Simulation summary

Calculations on a F interstitial in titanium monosilicide in Pnma (ground-state configuration, F adjacent to 4 Ti and 4 Si, F2 gas as the F reservoir) with RPBE on rescaled r2SCAN geometries (remark: not checked against measurements) yield a dissolution energy neglecting zero-point vibrations of -0.07 eV and a ZPE-corrected solution energy (ZPE from r2SCAN) of -0.03 eV. With PBE0-D3(BJ) on r2SCAN+rVV10 geometries, we obtain for one Cl2 molecule in amorphous SiO2 of low density (at one cell's lowest site, centred 3.13 Å from the nearest atom of the undisturbed glass, closest contact Cl to O 3.14 Å) (remark: not checked against measurements; the glass is a bond-switching model) an energy of solution from the gas phase (negative if energetically favourable) of -0.52 eV. Calculations on Ni on Mo's site in MoN in Pnma with optB86b-vdW on r2SCAN geometries (remark: not checked against measurements; the perfect host can distort, which makes this less sure) yield a solution energy of Ni relative to bulk Ni and bulk Mo of 1.90 eV. Calculations on a Mo substitutional on Al in copper dialuminide in I4/mcm with RPBE on r2SCAN geometries (remark: not checked against measurements) yield a solution energy of Mo relative to bulk Mo and bulk Al of 0.85 eV. With r2SCAN+rVV10 on rescaled r2SCAN geometries, we obtain for a F interstitial in titanium mononitride in Fm-3m (ground-state configuration, F adjacent to 4 Ti and 4 N, F2 gas as the F reservoir) (remark: not checked against measurements) a dissolution energy neglecting zero-point vibrations of 2.30 eV and a ZPE-corrected solution energy (ZPE from r2SCAN) of 2.38 eV. With r²SCAN, we obtain for an Ag substitutional on C in tantalum monocarbide in Fm-3m (chemical potentials bounded by the elemental phases or spontaneous vacancy formation, competing compounds not considered) (remark: not checked against measurements) an Ag impurity formation energy in the Ta-rich limit, referenced to bulk Ag of 5.51 eV and an Ag impurity formation energy in the C-rich limit, referenced to bulk Ag of 6.14 eV. With r2SCAN+rVV10 on r2SCAN geometries, we obtain for an extra Ge atom in amorphous Al2O3 (charge +1, Fermi level at mid-gap, mean over cells' lowest sites) (remark: not checked against measurements; a learned potential made the glass) a solution energy with respect to elemental bulk Ge of 2.25 eV and a solution energy relative to a free germanium atom of -1.81 eV. With r2SCAN+rVV10, we obtain for one H2 molecule in porous organosilicate glass (SiCOH) with two methyl groups to three Si (modelled as Si27C18O45H54) (at one cell's lowest site, centred 3.03 Å from the nearest atom of the undisturbed glass, closest contact H to O 2.82 Å) (remark: not checked against measurements; the glass is a bond-switching model) an energy of solution from the gas phase (negative if energetically favourable) of -0.08 eV and a vibrational zero-point contribution to the solution energy E_sol of 0.05 eV. Calculations on an excess Cu atom in non-crystalline As2Se3 (q = +1 e, Fermi level in mid-gap, arithmetic mean over the global-minimum sites of the cells) with PBEsol on r2SCAN geometries (remark: not checked against measurements; a learned potential made the glass; the guest binds to a flaw of the glass in some cells) yield a solution energy with respect to elemental bulk Cu of -0.14 eV and a solution energy relative to a free copper atom of -4.22 eV. With rev-vdW-DF2 on r2SCAN+rVV10 geometries, we obtain for one Kr atom in borophosphosilicate glass with three B and two P to 14 Si (modelled as Si28B6P4O75) (at one cell's lowest site, centred 3.06 Å from the nearest atom of the undisturbed glass, closest contact Kr to O 3.18 Å) (remark: not checked against measurements; the glass is a bond-switching model) an energy of solution from the gas phase (negative if energetically favourable) of -0.26 eV. Calculations on one HF molecule in amorphous phase of Si4O5N2 (most favorable site in one cell, center to nearest glass atom 2.69 Å before insertion, shortest contact after insertion 1.73 Å for H–N) with PBE0-D3(BJ) on r2SCAN+rVV10 geometries (remark: not checked against measurements; a learned potential made the glass; for the intact gas, which may also react with the glass) yield an energy of solution from the gas phase (negative if energetically favourable) of -0.50 eV. Calculations on H trapped at a vacancy of Ta in TaN in P-6m2 (H next to 2 Ta and 4 N, including the vacancy's formation, H taken from H2 gas, removed Ta referred to the pure element) with r²SCAN (remark: not checked against measurements) yield a dissolution energy neglecting zero-point vibrations of 3.28 eV and a ZPE-corrected solution energy of 3.41 eV. With RPBE on rescaled r2SCAN geometries, we obtain for the bound B–vacancy pair, with the vacancy on the Ti site, in titanium monocarbide in Fm-3m (B next to 4 C, host C displaced off the lattice sites, including the vacancy's formation, B taken from B2H6 with release of H2, removed Ti referred to the pure element) (remark: not checked against measurements) a dissolution energy neglecting zero-point vibrations of 4.76 eV and a ZPE-corrected solution energy (ZPE from r2SCAN) of 4.45 eV. With PBEsol on r2SCAN geometries, we obtain for a Ru substitutional on O in iridium dioxide in P42/mnm (remark: not checked against measurements) a solution energy of Ru relative to bulk Ru and O2 of 6.80 eV. With HSE06 on r2SCAN geometries, we obtain for an interstitial Ir atom in OSG (SiCOH) with two methyl groups per three Si atoms (q = -1 e, Fermi level in mid-gap, arithmetic mean over the global-minimum sites of the cells) (remark: not checked against measurements; the glass is a bond-switching model) a solution energy relative to a free iridium atom of -1.61 eV. With optB86b-vdW on r2SCAN geometries, we obtain for a Ge substitutional on Al in nickel monoaluminide in Pm-3m (chemical potentials bounded by the elemental phases or spontaneous vacancy formation, competing compounds not considered) (remark: not checked against measurements) a Ge impurity formation energy in the Ni-rich limit, referenced to bulk Ge of -0.28 eV and a Ge impurity formation energy in the Al-rich limit, referenced to bulk Ge of 0.78 eV. With HSE06 on r2SCAN geometries, we obtain for an extra Cu atom in phosphosilicate glass with one P to eight Si (charge +2, Fermi level at mid-gap, mean over cells' lowest sites) (remark: not checked against measurements; the glass is a bond-switching model) a solution energy relative to a free copper atom of 0.19 eV. With r²SCAN, we obtain for an Al interstitial in niobium mononitride in P-6m2 (remark: not checked against measurements) an Al defect formation energy (reference: elemental bulk Al) of 7.70 eV. Calculations on an Al substitutional on Zr in zirconium diboride in P6/mmm (chemical potentials bounded by the elemental phases or spontaneous vacancy formation, competing compounds not considered) with r²SCAN (remark: not checked against measurements; may not be converged with the cell's size) yield an Al impurity formation energy in the Zr-rich limit, referenced to bulk Al of 3.61 eV and an Al impurity formation energy in the B-rich limit, referenced to bulk Al of 0.42 eV. Calculations on an excess Mo atom in non-crystalline Ta2O5 (q = +6 e, Fermi level in mid-gap, arithmetic mean over the global-minimum sites of the cells) with PBEsol on r2SCAN geometries (remark: not checked against measurements; a learned potential made the glass) yield a solution energy with respect to elemental bulk Mo of -1.47 eV and a solution energy relative to a free molybdenum atom of -8.59 eV. Calculations on vacancy-trapped hydrogen in tantalum metal in Im-3m (H coordinated by 5 Ta, vacancy formation energy included, H referenced to gas-phase H2) with RPBE on rescaled r2SCAN geometries (remark: not checked against measurements) yield a dissolution energy neglecting zero-point vibrations of 2.33 eV and a ZPE-corrected solution energy (ZPE from r2SCAN) of 2.35 eV. With HSE06 on r2SCAN geometries, we obtain for an extra Mo atom in organosilicate glass (SiCOH) with one methyl group to each Si (charge 0, mean over cells' lowest sites) (remark: not checked against measurements; the glass is a bond-switching model) a solution energy relative to a free molybdenum atom of -0.67 eV. Calculations on an excess Bi atom in non-crystalline SiO2 (q = +3 e, Fermi level in mid-gap, arithmetic mean over the global-minimum sites of the cells) with HSE06 on r2SCAN geometries (remark: not checked against measurements; a learned potential made the glass) yield a solution energy relative to a free bismuth atom of 4.02 eV. With r²SCAN, we obtain for an excess Ir atom in non-crystalline Si3N4 (q = +1 e, Fermi level in mid-gap, arithmetic mean over the global-minimum sites of the cells) (remark: not checked against measurements; a learned potential made the glass; the guest binds to a flaw of the glass in some cells) a solution energy with respect to elemental bulk Ir of 2.87 eV and a solution energy relative to a free iridium atom of -4.23 eV.